DFT results

Crystal  Space group  System  Functional  Remark  Result
LaNi2Ge2  I4/mmm  -  AM05  -  density of electronic states g(E) within roughly 0.2 eV on either side of the Fermi level 0.799 states/eV per atom
CoPtGeSi  Pmc21  (010) surface, 18.1 Å film  PBEsol  -  density of electronic states g(E) within roughly 0.2 eV on either side of the Fermi level 0.323 states/eV per atom
Pt3Cd  Pm-3m  -  r2SCAN  -  density of electronic states g(E) within roughly 0.2 eV on either side of the Fermi level 0.952 states/eV per atom
LuYNi2In (010)  Amm2  d_slab = 3.8 Å  PBEsol  -  density of electronic states g(E) within roughly 0.2 eV on either side of the Fermi level 0.757 states/eV per atom
Sr4PdPb (100)  Pmn21  d_slab = 10.7 Å  vdW-DF-cx  -  density of electronic states g(E) within roughly 0.2 eV on either side of the Fermi level 0.608 states/eV per atom
MgMnGe (001)  P4/nmm  d_slab = 19.3 Å  r2SCAN  -  density of electronic states g(E) within roughly 0.2 eV on either side of the Fermi level 0.514 states/eV per atom; largest single-site spin moment (m_max) 2.745 μB
1H-CaAlSi (11-20)  P-6m2  d_slab = 6.3 Å  PBE+D3  -  density of electronic states g(E) within roughly 0.2 eV on either side of the Fermi level 0.507 states/eV per atom
Pd4S  P-421c  -  r2SCAN  -  density of electronic states g(E) within roughly 0.2 eV on either side of the Fermi level 0.476 states/eV per atom
pyrite-type IrS2 (001)  -  d_slab = 5.7 Å  PBE  -  density of electronic states g(E) within roughly 0.2 eV on either side of the Fermi level 0.909 states/eV per atom
TiNbCN (110)  P4/mmm  d_slab = 4.4 Å  PBE  -  density of electronic states g(E) within roughly 0.2 eV on either side of the Fermi level 0.430 states/eV per atom
ThCd3  -  (0001) slab, thickness ≈ 10 Å, Hg substituted for the outermost Cd  PBEsol  -  density of electronic states g(E) within roughly 0.2 eV on either side of the Fermi level 0.671 states/eV per atom
WSnO4 (100)  Cmmm  d_slab = 13.6 Å  RPBE  -  density of electronic states g(E) within roughly 0.2 eV on either side of the Fermi level 0.268 states/eV per atom
Au  -  (111) slab, film thickness ~12 Å  PBEsol  -  density of electronic states g(E) within roughly 0.2 eV on either side of the Fermi level 0.310 states/eV per atom
D1a MoNi4 (110)  -  d_slab = 4.1 Å  PBE  -  density of electronic states g(E) within roughly 0.2 eV on either side of the Fermi level 1.440 states/eV per atom
FeB  -  (001) film, about 7 Å thick, with Al for the outermost B  PBE  -  density of electronic states g(E) within roughly 0.2 eV on either side of the Fermi level 0.646 states/eV per atom; near-EF spin polarization -37.79 %; largest single-site spin moment (m_max) 1.808 μB
LaB6  Pm-3m  -  r2SCAN+rVV10  -  density of electronic states g(E) within roughly 0.2 eV on either side of the Fermi level 0.121 states/eV per atom
W5Mo (010)  Cmmm  d_slab = 4.5 Å  LDA  doubtful  density of electronic states g(E) within roughly 0.2 eV on either side of the Fermi level 1.026 states/eV per atom
body-centered cubic Ta (110)  -  d_slab = 13.9 Å  RPBE  -  density of electronic states g(E) within roughly 0.2 eV on either side of the Fermi level 1.226 states/eV per atom
AgInSn (11-20)  P3m1  d_slab = 6.8 Å  PBE  -  density of electronic states g(E) within roughly 0.2 eV on either side of the Fermi level 0.454 states/eV per atom
osbornite (TiN)  -  (001) slab, d_slab = 12.8 Å  AM05  -  density of electronic states g(E) within roughly 0.2 eV on either side of the Fermi level 0.358 states/eV per atom
FeCoNi  -  (010) slab, slab thickness of about 9 Å, surface indexed in the ordered cell  PBE  -  density of electronic states g(E) within roughly 0.2 eV on either side of the Fermi level 1.173 states/eV per atom; near-EF spin polarization -70.76 %; largest single-site spin moment (m_max) 2.837 μB
Pt2GeSi  Pmc21  (010) surface, 12.2 Å film  PBEsol  -  density of electronic states g(E) within roughly 0.2 eV on either side of the Fermi level 0.437 states/eV per atom
RuIr  P4/mmm  -  PBE  -  density of electronic states g(E) within roughly 0.2 eV on either side of the Fermi level 0.940 states/eV per atom; mean Fermi velocity ⟨vF⟩ 6.647 10⁵ m/s
NiAg2Cu3  C2/m  (100) surface, 4.0 Å film  PBEsol  -  density of electronic states g(E) within roughly 0.2 eV on either side of the Fermi level 0.490 states/eV per atom